- tetragonal Mo<sub>5</sub>Pt<sub>4</sub>(110) surface (#139), 11.8 Å film: HSE mean density of states in a window of roughly ±0.2 eV centred on E<sub>F</sub> 0.729 states/eV per atom
- tetragonal Rh<sub>4</sub>Co (#87), neutral Co antisite on the Rh site (Co<sub>Rh</sub>), 30-atom cell: r²SCAN mean density of states in a window of roughly ±0.4 eV centred on E<sub>F</sub> 1.202 states/eV per atom, degree of spin polarisation around E<sub>F</sub> -6.83 %, net μ<sub>spin</sub> per cell 24.17 μ_B, largest on-site spin moment 2.266 μ_B
- tetragonal Sc<sub>2</sub>ZnGa (#123), In substitutional on Ga (In<sub>Ga</sub>), 1 in 8: r²SCAN+SOC mean density of states in a window of roughly ±0.4 eV centred on E<sub>F</sub> 0.588 states/eV per atom
- rhombohedral PdSnSe<sub>2</sub> (#166): HSE (remark: doubtful: it includes the strain energy of another functional's geometry) formation energy -0.32 eV atom⁻¹
- monoclinic ordered Hf<sub>0.25</sub>Zr<sub>0.75</sub>S<sub>1.5</sub>Se<sub>0.5</sub> (#10), Ta substitutional on Zr (Ta<sub>Zr</sub>) (site 3 of 3), 1 in 6: GGA-PBEsol (remark: doubtful: the moment doesn't fit the electron count, so bands are partly filled on this k-mesh) calculated gap between the highest occupied and lowest unoccupied levels 0.000 eV
- rhombohedral Sc<sub>4</sub>Rh<sub>2</sub>CuZn(10-10) surface (#166), 6.6 Å film: HSE (remark: doubtful: it includes the strain energy of another functional's geometry) surface formation energy 1.57 J m⁻²
- ErIr2Si2 (I4/mmm), (100) surface, 4.0 Å film: r²SCAN (remark: doubtful) surface formation energy 2.10 J m⁻²
- rhombohedral Y<sub>3</sub>Pd<sub>2</sub> (#148): HSE mean density of states in a window of roughly ±0.4 eV centred on E<sub>F</sub> 0.808 states/eV per atom
- orthorhombic WCoPt (#44): GGA-PBEsol lowest Γ-point phonon frequency excluding acoustic modes (imaginary reported as negative) 123.5 cm^-1
- trigonal ordered LiNbSe<sub>1.5</sub>S<sub>0.5</sub> (#156): vdW-DF3-opt2 calculated E<sub>g</sub>^dir 1.118 eV
- trigonal Ni<sub>2</sub>CuIn<sub>2</sub> (#164): GGA-PBEsol a-axis length 4.119 Å, lattice parameter c 5.282 Å
- orthorhombic Mg<sub>10</sub>LaPd<sub>2</sub> (#69), Ca substitutional on La (Ca<sub>La</sub>), 1 in 4: GGA-PBEsol substitutional energy 0.31 eV
- Ti2NbRu6Al3 (P-3m1), (10-10) surface, 11.1 Å film: r²SCAN+SOC surface formation energy 2.79 J m⁻²
- tetragonal ordered Zr<sub>2</sub>Ge<sub>0.5</sub>Si<sub>0.5</sub> (#124): r²SCAN a-axis length 6.654 Å, lattice parameter c 5.345 Å
- Sc3In3Ga2N8 (C2/m), neutral N vacancy (site 1 of 5), 48-atom cell: GGA-PBEsol calculated largest gap near E<sub>F</sub> 0.933 eV, calculated gap between the highest occupied and lowest unoccupied levels 0.000 eV
- tetragonal MgLa<sub>2</sub>CBi (#123): HSEsol mean density of states in a window of roughly ±0.4 eV centred on E<sub>F</sub> 0.348 states/eV per atom
- tetragonal Ta<sub>4</sub>IrCo(101) surface (#124), 9.8 Å film: r²SCAN mean nearest-neighbor separation 2.528 Å, slab thickness d between the centres of the outermost atoms 8.309 Å, shortest interatomic contact 2.400 Å
- tetragonal SrAcO<sub>2</sub>I (#107): r²SCAN a-axis length 4.307 Å, lattice parameter c 13.92 Å, theoretical density 6.092 g cm⁻³, mean nearest-neighbor separation 2.694 Å, mean separation ⟨d⟩ between actinium and its 4 closest neighbors 2.399 Å
- tetragonal NbCrNi<sub>14</sub> (#123), neutral Ni-site vacancy (V<sub>Ni</sub>) (site 3 of 5), 32-atom cell, from the pure elements: r²SCAN (remark: doubtful) defect formation energy 1.76 eV
- tetragonal Sc<sub>5</sub>RhAu<sub>4</sub>(110) surface (#123), 9.4 Å film: HSE12s (remark: doubtful) mean density of states in a window of roughly ±0.2 eV centred on E<sub>F</sub> 0.554 states/eV per atom
- hexagonal Ca<sub>2</sub>RhZn<sub>3</sub> (#194): GGA-PBEsol mean density of states in a window of roughly ±0.4 eV centred on E<sub>F</sub> 0.508 states/eV per atom, isotropic shear modulus μ (Hill approximation) 30.72 GPa, E<sub>Hill</sub> 80.52 GPa, elastic stiffness c11 96.19 GPa, elastic stiffness c12 46.71 GPa, elastic stiffness c13 58.63 GPa
- monoclinic ordered AgHg<sub>2</sub>In<sub>0.5</sub>Ga<sub>0.5</sub>Se<sub>4</sub> (#6): r²SCAN mixing energy relative to AgHg<sub>2</sub>InSe<sub>4</sub> and AgHg<sub>2</sub>GaSe<sub>4</sub> in the Ama2 structure 2.567 meV per atom
- orthorhombic CoAsO<sub>4</sub>(110) surface (#74), 6.0 Å film: HSE surface formation energy 1.02 J m⁻²
- hexagonal CrRh<sub>2</sub>(10-10) surface (#194), 9.2 Å film: r²SCAN (remark: doubtful) WF 4.54 eV